Calculated properties

Y2InAl (space group Amm2) by r2SCAN => mean density of states in a window of roughly ±0.2 eV centred on EF 0.816 states/eV per atom, orientationally averaged unscreened plasma frequency 3.147 eV, directionally averaged resistivity–mean free path product 17.92 10⁻¹⁶ Ω m²
WMo2Cr (space group F-43m), -2.25% biaxial strain in the (001) plane by HSE06 => energy relative to the unstrained structure 27.64 meV/atom, average in-plane normal stress (+ tensile, − compressive) -14.52 GPa